Calculated properties

luzonite-type In$_{0.25}$Ga$_{0.75}$As, Sn$_{\mathrm{In}}$
functional: r2SCAN+rVV10 with HSE06 band edges
remark: further charges may be stable
donor level (0/+) above E$_v$: 0.99 eV
donor level (0/+) below E$_c$: 0.01 eV

tetragonal ordered Mg$_{0.5}$Zn$_{0.5}$Se (I$\bar{4}$2d), F$_{\mathrm{Se}}$
functional: HSE06 hybrid DFT
transition level (−/+) above E$_v$: 2.44 eV
transition level (−/+) below E$_c$: 0.62 eV

α-Al2O3 (R-3c), Al vacancy
functional: HSE06 hybrid DFT
remark: v_Al(+3) can rearrange into a lower defect; the host may rearrange around v_Al(+3); v_Al can rearrange into a lower defect; shallow levels aren't counted
highest stable charge state: 3 e

monoclinic CrAgP$_2$Se$_6$ (C2)
functional: r2SCAN+rVV10
energy per unit area required to peel a layer from the bulk: 16.9 meV/Å²
E$_{exf}$ per atom: 59 meV per atom
ionisation energy of the monolayer: 5.72 eV
electron affinity of an isolated layer: 4.54 eV

Mg2HgZn2Se5 (I-4m2), (1110) surface, ending in Mg2HgZn2Se5 over Mg2HgZn2Se5, from the bulk band edges
functional: r2SCAN+rVV10
E$_{vac}$ − E$_{CBM}$: 4.4 eV

MgCdTe2 (Pmc21)
functional: r2SCAN+rVV10 with HSE06 band edges
p-type pinning level above the valence band edge: -0.01 eV
E$_C$ − E$_F$ at the n-type dopability limit: 0.09 eV

monoclinic chromyl fluoride (P2$_1$/c)
functional: HSE06 hybrid DFT
calculated band gap energy E$_g$ of the free-standing monolayer: 4.46 eV

monoclinic In$_2$Ba$_3$P$_4$ (C2/c), V$_{\mathrm{P}}$, Wyckoff position 8f (0.16, 0.09, 0.57)
functional: r2SCAN+rVV10 with HSE06 band edges
number of unpaired electrons per defect of charge +3: 0.00
number of unpaired electrons per defect of charge +2: 1
number of unpaired electrons per defect of charge +1: 0.00
number of unpaired electrons per defect of charge 0: 1
number of unpaired electrons per defect of charge -1: 0.00